First-principles data

MnFe6Co2 (C2/m) was studied in DFT-PBEsol, where its average phonon-limited current spin polarization equals -2 %, its maximum spin polarization of the phonon-limited current over all directions equals 15 %, its magnitude of the mean phonon-limited current spin polarization equals 2 % and its ρ_el-ph (T = 300 K, lowest-resistivity direction) equals 16.48 μΩ cm. Within DFT-PBEsol, FeCo2Ni3Pt3 (Imm2, No. 44) is found to have an average phonon-limited current spin polarization of 87 %, a maximum spin polarization of the phonon-limited current over all directions of 92 %, a magnitude of the mean phonon-limited current spin polarization of 87 % and a ρ_el-ph (T = 300 K, lowest-resistivity direction) of 3.71 μΩ cm. Fe6Ga2B (P-62m, No. 189) was studied in DFT-PBEsol, where its average phonon-limited current spin polarization equals 89 %, its maximum spin polarization of the phonon-limited current over all directions equals 92 %, its magnitude of the mean phonon-limited current spin polarization equals 89 % and its ρ_el-ph (T = 300 K, lowest-resistivity direction) equals 14.59 μΩ cm. Within DFT-PBEsol, Fe13Si3 (Pm-3m) is found to have an average phonon-limited current spin polarization of 21 %, a maximum spin polarization of the phonon-limited current over all directions of 21 %, a magnitude of the mean phonon-limited current spin polarization of 21 % and a ρ_el-ph (T = 300 K, lowest-resistivity direction) of 30.82 μΩ cm. Within DFT-PBEsol, GdFeNi2 (Cm) is found to have an average phonon-limited current spin polarization of -61 %, a maximum spin polarization of the phonon-limited current over all directions of 64 %, a magnitude of the mean phonon-limited current spin polarization of 61 % and a ρ_el-ph (T = 300 K, lowest-resistivity direction) of 58.20 μΩ cm. Within DFT-PBEsol, Mn2Co4GeSi (R-3m, No. 166) is found to have an average phonon-limited current spin polarization of 100 %, a maximum spin polarization of the phonon-limited current over all directions of 100 %, a magnitude of the mean phonon-limited current spin polarization of 100 % and a ρ_el-ph (T = 300 K, lowest-resistivity direction) of 11.16 μΩ cm. Fe4CoGe2 (R-3m, No. 166) was studied in DFT-PBEsol, where its average phonon-limited current spin polarization equals 45 %, its maximum spin polarization of the phonon-limited current over all directions equals 80 %, its magnitude of the mean phonon-limited current spin polarization equals 45 % and its ρ_el-ph (T = 300 K, lowest-resistivity direction) equals 15.78 μΩ cm. Within DFT-PBEsol, D03 Fe3Co (Fm-3m) is found to have an average phonon-limited current spin polarization of 75 %, a maximum spin polarization of the phonon-limited current over all directions of 75 %, a magnitude of the mean phonon-limited current spin polarization of 75 % and a ρ_el-ph (T = 300 K, lowest-resistivity direction) of 5.67 μΩ cm. Fe8Co2Ga (C2/m) was studied in DFT-PBEsol, where its average phonon-limited current spin polarization equals 87 %, its maximum spin polarization of the phonon-limited current over all directions equals 90 %, its magnitude of the mean phonon-limited current spin polarization equals 87 % and its ρ_el-ph (T = 300 K, lowest-resistivity direction) equals 11.52 μΩ cm. Within DFT-PBEsol, MnPd6Tl (I4mm, No. 107) is found to have an average phonon-limited current spin polarization of 71 %, a maximum spin polarization of the phonon-limited current over all directions of 74 %, a magnitude of the mean phonon-limited current spin polarization of 71 % and a ρ_el-ph (T = 300 K, lowest-resistivity direction) of 15.85 μΩ cm. Co2Pt3 (I4/mmm, No. 139) was studied in DFT-PBEsol, where its average phonon-limited current spin polarization equals 77 %, its maximum spin polarization of the phonon-limited current over all directions equals 83 %, its magnitude of the mean phonon-limited current spin polarization equals 77 % and its ρ_el-ph (T = 300 K, lowest-resistivity direction) equals 3.88 μΩ cm. Fe5Co2 (R-3m, No. 166) was studied in DFT-PBEsol, where its average phonon-limited current spin polarization equals 81 %, its maximum spin polarization of the phonon-limited current over all directions equals 83 %, its magnitude of the mean phonon-limited current spin polarization equals 81 % and its ρ_el-ph (T = 300 K, lowest-resistivity direction) equals 2.95 μΩ cm. Within DFT-PBEsol, 2H-AgNiO2 (P63/mmc) is found to have an average phonon-limited current spin polarization of 0.00 %, a maximum spin polarization of the phonon-limited current over all directions of 39 %, a magnitude of the mean phonon-limited current spin polarization of 0.00 % and a ρ_el-ph (T = 300 K, lowest-resistivity direction) of 133.03 μΩ cm. Co5Ni7 (Cmmm) was studied in DFT-PBEsol, where its average phonon-limited current spin polarization equals 93 %, its maximum spin polarization of the phonon-limited current over all directions equals 96 %, its magnitude of the mean phonon-limited current spin polarization equals 93 % and its ρ_el-ph (T = 300 K, lowest-resistivity direction) equals 1.95 μΩ cm. Within DFT-PBEsol, Fe3Pd5 (Cmmm, No. 65) is found to have an average phonon-limited current spin polarization of 93 %, a maximum spin polarization of the phonon-limited current over all directions of 95 %, a magnitude of the mean phonon-limited current spin polarization of 93 % and a ρ_el-ph (T = 300 K, lowest-resistivity direction) of 2.70 μΩ cm. Within DFT-PBEsol, FeNi2Pt (Cmcm) is found to have an average phonon-limited current spin polarization of 93 %, a maximum spin polarization of the phonon-limited current over all directions of 95 %, a magnitude of the mean phonon-limited current spin polarization of 93 % and a ρ_el-ph (T = 300 K, lowest-resistivity direction) of 3.63 μΩ cm.